Simulation summary

| crystal | symmetry | method | remark | result | observed |
|---|---|---|---|---|---|
| BaSiS3 | P21/c | r2SCAN+rVV10 | - | energy of formation -1.58 eV per atom | - |
| Ag(111) deposited on VN(001) | - | r2SCAN+rVV10 | - | work of separation 1.39 J/m²; work of adhesion (at most twice the metal's surface energy) 1.39 J/m²; contact angle 83.0 degrees; spacing 2.50 Å | - |
| trigonal HfS<sub>2</sub>(0001) on GaSe(0001) [P6<sub>3</sub>/mmc] | - | r2SCAN+rVV10 with HSE06 band edges | - | valence offset (film less substrate) -1.51 eV; conduction offset (film less substrate) -1.46 eV | - |
| Fm-3m NiSi2(110) on F-43m GaP(110) | - | r2SCAN+rVV10 with HSE06 band edges | this method failed a lab check: a barrier's change between two metals on one substrate | electron barrier 1.05 eV; hole barrier 1.16 eV | - |
| P-4m2 CdZnTe2(100) [zincblende (110)] on F-43m CdTe(100), fit 2 | - | r2SCAN+rVV10 with HSE06 band edges | - | valence offset (film less substrate) 0.164 eV; conduction offset (film less substrate) 0.402 eV | - |
| cubic HoAs(100)/cubic TiN(100) interface, lattice match 2 | - | r2SCAN+rVV10 | - | work of separation 1.11 J/m²; shortest distance across 2.60 Å; contact potential 1.31 eV | - |
| cubic ZnS(110) on SiO<sub>2</sub>(110) [I-42d] | - | r2SCAN+rVV10 with HSE06 band edges | - | valence offset (film less substrate) 2.83 eV; conduction offset (film less substrate) -1.59 eV | the interface of SiO2 with ZnS: valence band offset 2.8 eV (ZnS's edge is the higher, (111) face) |
| PbFI/GaSe van der Waals heterostructure | - | r2SCAN+rVV10 with HSE06 band edges | this method failed a lab check: barrier for holes | hole barrier from the lower sheet into the upper 0.664 eV | - |
| BaSc<sub>2</sub>Te<sub>4</sub> | Pnma | r2SCAN meta-GGA | - | volume 32.4 Å³ per atom | - |
| ZnO/MgZnO (Mg content 12.5%) interface (substrate: Cd<sub>0.125</sub>Zn<sub>0.875</sub>O(10−10)) | - | HSE06 + SOC | this method failed a lab check: barrier for holes | hole barrier from the first layer into the second 0.0911 eV | - |
| orthorhombic NiSi(011)/tetragonal CaCrO<sub>4</sub>(110) interface | - | r2SCAN+rVV10 | this method failed a lab check: work of separation | work of separation 1.65 J/m² | - |
| hexagonal BaAg<sub>5</sub>(11-21)/cubic Cu(110) interface, lattice match 4 | - | r2SCAN+rVV10 | - | work of separation 2.10 J/m²; shortest distance across 2.46 Å; contact potential -1.22 eV | - |
| cubic Cu(111)/hexagonal AlB<sub>2</sub>(0001) interface | - | r2SCAN+rVV10 | - | work of separation 3.33 J/m²; shortest distance across 2.05 Å; contact potential -1.24 eV | - |
| tetragonal CaHI(001)/cubic GaAs(100) interface | - | r2SCAN+rVV10 | - | work of separation 0.315 J/m²; shortest distance across 3.45 Å; interface dipole -0.392 eV | - |
| Pmn21 Cu2ZnSiS4(010) on P-3m1 La2O3(01-11) | - | r2SCAN+rVV10 with HSE06 band edges | - | valence offset (film less substrate) 1.30 eV; conduction offset (film less substrate) -1.28 eV | - |
| MoTeS/Mo<sub>0.25</sub>W<sub>0.75</sub>Te<sub>2</sub> van der Waals heterostructure | - | HSE06 with r2SCAN's spin-orbit shift | unreliable, as it has next to no gap | calculated lower sheet's gap 1.22 eV; calculated upper sheet's gap 1.49 eV | - |
| Zr<sub>5</sub>N<sub>2</sub> | C2/c | r2SCAN meta-GGA | - | mass that the first step takes up as Mg 5.0 % | - |
| cubic Na(110)/hexagonal Nb<sub>3</sub>S<sub>4</sub>(10-10) interface | - | r2SCAN+rVV10 | - | work of separation 1.21 J/m²; shortest distance across 2.70 Å; contact potential -2.19 eV | - |
| wolframite-type ScTaO<sub>4</sub> | - | an optimally tuned hybrid (PBE-based) | - | tuned share of exact exchange at short range 25.3 %; spread of the Wannier function that it's tuned on 1.07 Å² | - |
| (011)-oriented Ga<sub>3</sub>AlN<sub>4</sub> surface | Pm | r2SCAN+rVV10 | - | surface energy 2.23 J/m² | - |
| AlPO4 | P6222 | DD-RSH-CAM | - | calculated band gap 10.87 eV | AlPO4 (phase not stated): optical gap 8.1 eV |
| orthorhombic ScAlN<sub>2</sub>(010) [wurtzite (10-10)]/tetragonal Ca<sub>2</sub>ZnN<sub>2</sub>(001) interface | - | r2SCAN+rVV10 | - | work of separation 1.25 J/m²; shortest distance across 2.27 Å; interface dipole 1.09 eV | - |
| Ba3Sn2O7 | I4/mmm | evGW0 from r2SCAN | - | least direct gap by evGW0 4.52 eV | - |
| Mo<sub>0.5</sub>W<sub>0.5</sub>Se<sub>2</sub>/PbI<sub>2</sub> van der Waals heterostructure | - | r2SCAN+rVV10 with HSE06 band edges | - | electron barrier from the lower sheet into the upper 0.578 eV | - |
| cubic Co<sub>3</sub>O<sub>4</sub>(110) on cubic Si(110) | - | r2SCAN+rVV10 with HSE06 band edges | - | valence offset (film less substrate) -1.95 eV; conduction offset (film less substrate) 0.137 eV | - |
| hexagonal LiO(11-20)/orthorhombic Sb<sub>2</sub>S<sub>3</sub>(100) interface | - | r2SCAN+rVV10 | - | work of separation 0.387 J/m²; shortest distance across 2.33 Å; interface dipole -0.761 eV | - |
| CaZr<sub>2</sub>Ir<sub>2</sub> | I4/mmm | r2SCAN meta-GGA | - | bulk modulus 125 GPa | - |
| 1L-GaSe on a Ti<sub>2</sub>CCl<sub>2</sub> electrode | - | r2SCAN+rVV10 | - | unrelaxed work of separation 0.223 J/m²; spacing 3.49 Å; work function of the contact 4.63 eV; change of vacuum level on adding the sheet 0.0470 eV | - |
| tetragonal Sr<sub>4</sub>As<sub>2</sub>O(110) on hexagonal Mg<sub>3</sub>BN<sub>3</sub>(10-10) | - | r2SCAN+rVV10 with HSE06 band edges | - | valence offset (film less substrate) 1.55 eV; conduction offset (film less substrate) 0.725 eV | - |
| F-43m BeTe(110) on F-43m BP(110) | - | r2SCAN+rVV10 | - | work of separation 0.923 J/m²; shortest distance across 2.02 Å; interface dipole -1.07 eV | - |
| Pnma GeSe(100) on R-3m CdCN2(11-20) | - | r2SCAN+rVV10 | - | work of separation 0.440 J/m²; shortest distance across 2.59 Å; interface dipole -0.0871 eV | - |
| hexagonal InGaO<sub>3</sub>(11-20) on tetragonal Ba<sub>2</sub>CaWO<sub>6</sub>(001) | - | r2SCAN+rVV10 with HSE06 band edges | - | valence offset (film less substrate) 0.686 eV; conduction offset (film less substrate) -0.262 eV | - |